Simulation summary

Compound, Space group, Case, Theory, Remark, Electron affinity [eV], experimental value
ilmenite-type LiNbO3, R-3, "(10-11) surface, 4.3 Å film", PBE, -, 3.92, LiNbO3 (R3c): electron affinity = 1.5 eV
GeBi2Te4, R-3m, "2D slab, 1L", PW91, -, 3.62, -
monoclinic yttrium oxide, C2/m, "(1 0 0) face, 11.3 Å slab", r2SCAN, -, 1.30, Y2O3 (Ia-3): electron affinity = 1.84 eV
Hg2ZnS2Se, P3m1, "(11-20) face, 4.2 Å slab", r2SCAN+D3(BJ)-ATM, -, 4.14, -
In4NAs3, R3m, "(11-20) surface, 8.1 Å film", LDA, -, 4.64, -
1T-platinum diselenide, -, "2D slab, 1L", rev-vdW-DF2, -, 4.57, -
wurtzite ZnS, P63mc, "(11-20) surface, 5.8 Å film", HSE06@PBE, -, 3.23, "ZnS (cubic, F-43m): electron affinity = 3.9 eV (298 K)"
NiTeSe, P3m1, "(11-20) face, 3.7 Å slab", PBEsol, -, 4.32, -
antifluorite potassium hexachloroplatinate, -, "(1 1 1) face, 11.5 Å slab", PBE, -, 4.75, -
PbCdTe2, R-3m, "(11-20) surface, 9.0 Å film", r2SCAN+rVV10, -, 4.18, -
1T-SnSSe, -, "2D slab, 3 layers thick", PBE+D3(BJ), doubtful, 5.72, -
ordered ZnS0.4Te0.6, R3m, "(11-20) face, 6.1 Å slab", LDA, -, 3.85, -
zinc-blende Si0.5Ge0.5, F-43m, "(1 1 0) face, H-terminated 6.0 Å slab", HSE06, -, 2.93, -
polar orthorhombic zirconia, -, "(1 0 0) face, 7.9 Å slab", LDA, -, 4.25, ZrO2 (phase not stated): electron affinity = 2.4 eV
CdInAlO4, R3m, "(11-20) face, 6.6 Å slab", PBEsol, -, 4.78, -
ordered Mg0.5Zn0.5O, P4/mmm, "(1 1 0) face, 10.6 Å slab", PBEsol, -, 3.30, -
InGa2AlS6, Cm, "sheet, 2 layers", HSE06@PBE, doubtful, 5.12, -
matlockite (PbFCl), P4/nmm, "(100) surface, 8.1 Å film", PBEsol, -, 2.93, -
Bi2Te2Se, R-3m, "2D slab, 2 layers thick", r2SCAN, -, 4.50, -
titanium dioxide, Pnma, "(0 1 0) face, 3.7 Å slab", PBEsol, -, 4.34, "TiO2 (rutile, P42/mnm): electron affinity = 4 eV"
In2GaSb2As, Cm, "(010) surface, 9.0 Å film", PBEsol, -, 3.79, -
Hg2ZnTe3, Imm2, "(1 0 0) face, 9.1 Å slab", TPSS, -, 4.14, -
MnZnCl4, C2/m, "2D slab, 2 layers thick", rVV10, -, 4.74, -
bismuth bromide, -, "Ti substitutional on Bi (TiBi) in a sheet, 12.5% Ti substitution", HSEsol, -, 4.47, -